Computed values

Task: estimate the PBEsol result for Pd₂AgAl (P4/mmm) (remark: without LO-TO splitting).
Answer: maximum zone-center phonon frequency (no LO-TO splitting) 330 1/cm

Task: estimate the PET-OMat-S (machine-learned potential) result for NbMnGa (I4mm) (remark: without LO-TO splitting).
Answer: maximum zone-center phonon frequency (no LO-TO splitting) 258 1/cm

Task: estimate the SevenNet-0 (machine-learned potential) result for Ruddlesden–Popper Cs₃Cd₂Cl₇ (remark: without LO-TO splitting).
Answer: maximum zone-center phonon frequency (no LO-TO splitting) 199 1/cm

Task: estimate the PBEsol result for Th₂NAsO (P3m1) (+0.5% (0001) biaxial strain) (remark: without LO-TO splitting).
Answer: maximum zone-center phonon frequency (no LO-TO splitting) 486 1/cm